We ran RPBE//rev-vdW-DF2 on NH3 adsorbed on Ir(211) precovered with 12.8 F per nm² (1.09 nm² cell) (remark: the same calculation in rev-vdW-DF2 missed its lab check on clean surfaces; the layer rearranges into a higher form than its reference, and a lower one may exist) and found that its adsorbate binding energy (negative = attractive) is -1.54 eV and its adsorption energy difference from the bare surface (positive if weaker) is -0.59 eV.

When Mo((CH3)3CN)2(N(CH3)2)2 adsorbed on Mo(321) precovered with 7.8 O per nm² (1.67 nm² cell) is calculated with rev-vdW-DF2 (remark: this method missed its lab check on clean surfaces; the layer rearranges into a higher form than its reference, and a lower one may exist; it may split as it lands), the adsorbate binding energy (negative = attractive) is -2.63 eV.

We ran RPBE//rev-vdW-DF2 on N2O on the Ru(0001) surface at a cod precoverage of 1.3 molecules nm⁻² (1.59 nm² cell, cod: 1,5-cyclooctadiene) (remark: the same calculation in rev-vdW-DF2 missed its lab check on clean surfaces) and found that its adsorbate binding energy (negative = attractive) is -0.18 eV.

When SiH2I2 on GaN(0001) with 75% of top Ga sites capped by NH2 and 25% by NH3 (undissociated, 0.95 molecules/nm²) is calculated with r²SCAN+rVV10 (remark: not checked against measurements; the slab has an unscreened polarization field), the electronic adsorption energy ΔE_ads, exothermic negative is -0.46 eV.